Calculated properties

Q: What does r2SCAN ΔSCF on r2SCAN+rVV10 geometries give for a Ru atom (in C14H17Ru; bonded to 7 C, and to 3 Ta of the surface) of reacted Ru(EtCp)2 (split into C14H17Ru (on Ta) and H (on Ta)) on bare Ta(110) (coverage 0.81 per nm²) (remark: not checked against measurements; other products may be lower; less sure for a transition metal in a compound)?
A: The core-level Ru 3d5/2 binding-energy shift (relative to Ru bonded to 10 C in gaseous Ru(EtCp)2, after adding the adsorbate-free surface's work function) is -0.94 eV, the initial-state part of the Ru 3d5/2 shift (relative to Ru bonded to 10 C in gaseous Ru(EtCp)2, after adding the adsorbate-free surface's work function) is 1.93 eV and the final-state (screening) part of the Ru 3d5/2 shift (relative to Ru bonded to 10 C in gaseous Ru(EtCp)2, after adding the adsorbate-free surface's work function) is -2.87 eV.